First-principles data

thiospinel Co3S4, Ni-for-Co substitution (4-fold site), 16.7% Ni-doped / PBEsol / density of states within about 0.4 eV of the Fermi level 0.553 states/eV per atom
Ti2AlN (P63/mmc) / PBE / density of states within about 0.4 eV of the Fermi level 0.445 states/eV per atom
IrCu4Al5 (P4/m), neutral Cu vacancy, 30-atom cell / vdW-DF-cx / density of states within about 0.4 eV of the Fermi level 0.249 states/eV per atom
monoclinic Pt3PdGe2Si2 (Pm), Ga-for-Ge substitution (site 2 of 2), 12.5% Ga-doped / r2SCAN / density of states within about 0.4 eV of the Fermi level 0.239 states/eV per atom